| crystal | case | method | remark | result |
|---|---|---|---|---|
| WF6 on α-Al2O3(0001) after chlorination, with terminal Cl at 5.1/nm² and bridging OH at 5.1/nm² | molecular adsorbate, areal density 0.73 nm⁻² | r2SCAN+rVV10 | at best metastable, as a reacted form is lower in r2SCAN+rVV10 | O-H(surf)···F hydrogen bond length (shortest, H···F) 2.11 Å; largest adsorption-induced change in W-F bond length 0.035 Å |
| acetic acid adsorbed on fluorinated rutile GeO2(110), with 5.6 terminal F and 5.6 bridging F per nm² | molecular adsorbate, areal density 0.93 nm⁻² | r2SCAN+rVV10 | at best metastable, as a reacted form is lower in r2SCAN+rVV10 | shortest H···F hydrogen-bond distance (adsorbate O-H donor) 1.88 Å; largest adsorption-induced change in C-O bond length -0.019 Å; largest adsorption-induced change in O-H bond length 0.005 Å; largest change in C-C bond length on adsorption 0.000 Å |
| CoCp(CO)2 adsorbed on hydroxylated β-Ga2O3(010), with 5.8 terminal OH and 5.8 bridging OH per nm² | coverage 0.73 per nm², intact | r2SCAN+rVV10 | - | shortest O-H···O hydrogen bond length, from surface H to acceptor O 2.24 Å; largest adsorption-induced change in Co-C bond length 0.039 Å; largest change in C-C bond length on adsorption 0.019 Å; largest adsorption-induced change in C-O bond length 0.011 Å |